According to r2SCAN on HSE06 geometries, the Sc–Ta complex (Sc$_\text{Hf}$–Ta$_\text{Hf}$) in m-HfO$_{2}$ (charge +1, spin 1/2, about C1 symmetry, nucleus: O with 3 Hf at 2.04 to 2.18 Å, 2.72 Å from the atom with the most spin) has a Voronoi spin population of the atom of 0.070 electrons. At the r2SCAN on HSE06 geometries level, the B–B complex (B$_\text{C}$–B$_\text{C}$) in 3C-SiC (3C polytype, charge -1, spin 1/2, about C2v symmetry, nucleus: C with 4 Si at 1.88 to 1.89 Å, 6.19 Å from the atom with the most spin, mean of 2 alike) shows a Voronoi spin population of the atom of 0.012 electrons.